First-principles data

B2GP-PLYP-D3(BJ)//ωB97X-D3(BJ) run on gaseous Si(NHtBu)⁻, triplet, anion of: (tert-butylamido)silicon (remark: the singlet is spin-contaminated, so the true gap may differ much; a ground state's spin is unsure; the ion is at best metastable) finished: S–T gap E_singlet − E_triplet (without ZPVE) = 0.08 eV
B2GP-PLYP-D3(BJ)//ωB97X-D3(BJ) run on gaseous IrCl3(NH2)⁻, triplet, anion of: amidotrichloroiridium (remark: a ground state's spin is unsure) finished: S–T gap E_singlet − E_triplet (without ZPVE) = -0.02 eV
B2GP-PLYP-D3(BJ)//ωB97X-D3(BJ) run on gaseous SMe⁺, triplet, cation of: methanethiyl radical (remark: the singlet is spin-contaminated, so the true gap is probably about twice this) finished: S–T gap E_singlet − E_triplet (without ZPVE) = 0.44 eV
r²SCAN-D4//ωB97X-D3(BJ) run on gaseous WFCl2⁺, triplet, cation of: dichlorofluorotungsten (remark: the singlet is spin-contaminated, so the true gap may differ much; a ground state's spin is unsure) finished: S–T gap E_singlet − E_triplet (without ZPVE) = 0.05 eV
r²SCAN-D4//ωB97X-D3(BJ) run on gaseous Ga(OH2)⁻, triplet, in loosely held pieces, anion of: aquagallium (remark: the singlet is spin-contaminated, so the true gap is probably about twice this) finished: S–T gap E_singlet − E_triplet (without ZPVE) = 0.10 eV
PBE0-D3(BJ)//ωB97X-D3(BJ) run on gaseous Ir(C5Me5), name: (pentamethylcyclopentadienyl)iridium (remark: a ground state's spin is unsure) finished: S–T gap E_singlet − E_triplet (without ZPVE) = 0.12 eV
PBE0-D3(BJ)//ωB97X-D3(BJ) run on gaseous TaBr4⁻, triplet, anion of: tantalum tetrabromide (remark: the singlet is spin-contaminated, so the true gap is probably about twice this) finished: S–T gap E_singlet − E_triplet (without ZPVE) = 0.29 eV
r²SCAN-D4//ωB97X-D3(BJ) run on gaseous Mo(NtBu)(NH2)⁺, triplet, cation of: amido(tert-butylimido)molybdenum (remark: the singlet is spin-contaminated, so the true gap is probably about twice this) finished: S–T gap E_singlet − E_triplet (without ZPVE) = 0.32 eV
r²SCAN-D4//ωB97X-D3(BJ) run on gaseous Ti(NEt2)2, name: bis(diethylamido)titanium (remark: the singlet is spin-contaminated, so the true gap is probably about twice this) finished: S–T gap E_singlet − E_triplet (without ZPVE) = 0.34 eV
ωB97M-V//ωB97X-D3(BJ) run on gaseous AgS⁺, triplet, cation of: silver monosulfide (remark: the singlet is spin-contaminated, so the true gap is probably about twice this) finished: S–T gap E_singlet − E_triplet (without ZPVE) = 0.47 eV
B2GP-PLYP-D3(BJ)//ωB97X-D3(BJ) run on gaseous In(PH3)⁻, triplet, anion of: (phosphine)indium (remark: the singlet is spin-contaminated, so the true gap is probably about twice this) finished: S–T gap E_singlet − E_triplet (without ZPVE) = 0.12 eV
B2GP-PLYP-D3(BJ)//ωB97X-D3(BJ) run on gaseous Mo(NtBu)(NH2)⁻, triplet, anion of: amido(tert-butylimido)molybdenum (remark: the singlet is spin-contaminated, so the true gap is probably about twice this; spin-contaminated) finished: S–T gap E_singlet − E_triplet (without ZPVE) = 0.22 eV
ωB97M-V//ωB97X-D3(BJ) run on gaseous NFCl⁻, triplet, in loosely held pieces, anion of: chlorofluoronitrogen (remark: a ground state's spin is unsure) finished: S–T gap E_singlet − E_triplet (without ZPVE) = 0.09 eV
PBE0-D3(BJ)//ωB97X-D3(BJ) run on gaseous ZrCpCl2⁻, triplet, anion of: dichloro(cyclopentadienyl)zirconium (remark: a ground state's spin is unsure) finished: S–T gap E_singlet − E_triplet (without ZPVE) = 0.20 eV
r²SCAN-D4//ωB97X-D3(BJ) run on gaseous TaMe2⁻, triplet, anion of: dimethyltantalum (remark: the singlet is spin-contaminated, so the true gap is probably about twice this; a ground state's spin is unsure) finished: S–T gap E_singlet − E_triplet (without ZPVE) = -0.03 eV
ωB97M-V//ωB97X-D3(BJ) run on gaseous Co(SiCl3)(CO)2, name: dicarbonyl(trichlorosilyl)cobalt (remark: a ground state's spin is unsure) finished: S–T gap E_singlet − E_triplet (without ZPVE) = 0.10 eV